Within PBEsol, Ge: germanium with 2 O and 1 Si added, structure d9c1de is found to have a total energy change from the initial state of 0.39 eV. Si2N3H (Cmc21) was studied in r²SCAN+rVV10, where its magnetic moment equals 0.00 μB per atom. PrAlH6 (R-3m, No. 166) was studied in PBEsol, where its ΔE(f → empty bands) in the Hubbard-I limit equals 4.6 eV. TiN-gated GaN with a 10-monolayer nitride barrier (layer sequence 8×Al, 2×Ga) and In in channel monolayer 7 at strain ε = −1% was studied in PBE (remark: planes in order from the GaN), where its sheet density equals 17.1 10¹²/cm², its ⟨ΦB⟩ equals 1.73 eV, its smallest buckling of any nitride plane equals 0.59 angstrom, its 2D electron gas depth equals 14.5 angstrom and its subband spacing equals 0.619 eV.